Computed values

According to r²SCAN, a (0001)-oriented surface of ilmenite-type LN [R-3, No. 148] (terminated by Li over 3 O) has a surface energy of 0.33 J/m². According to r²SCAN, a (100)-oriented surface of Mg2ZnIn [P4/mmm, No. 123] (terminated by a half-occupied layer of ZnIn over 2 Mg) has a surface energy of 0.78 J/m². At the r²SCAN+rVV10 level, a (20-1)-oriented surface of SrLaO [C2/m, No. 12] (terminated by O over La) shows a work function of 2.59 eV. At the r²SCAN+rVV10 with HSE06 band edges level, Se_i in Bi4Se3S3 [Pmc21, No. 26] (in the growth environment that most promotes this defect) (remark: further charges may be stable) shows a formation energy with Fermi level at valence band top (charge -2) of 4.10 eV. According to r²SCAN, a (111)-oriented surface of Mg5CdS6 [C2/m, No. 12] (terminated by Mg2S2 over MgCdS2, from the bulk band edges) has an ionization potential of 5.47 eV. According to HSE, the Ga_Sb-Si_Sb complex in zinc-blende gallium antimonide has a transition level above valence band (-1/-2) of 0.38 eV, a transition level below conduction band (-1/-2) of 0.38 eV, a transition level above valence band (-2/-3) of 0.41 eV and a transition level below conduction band (-2/-3) of 0.34 eV. At the r²SCAN+rVV10 with HSE06 band edges level, Ga on Hg's site in HgGa4As4Se [R3m] shows a transition level above valence band (+1/0) of 0.98 eV and a transition level below conduction band (+1/0) of 0.00 eV. At the HSE level, a randomly mixed alloy of Ga0.75In0.25Se [P63/mmc, No. 194] shows a computed band gap with spin-orbit coupling of 1.64 eV and a computed gap bowing of 0.30 eV.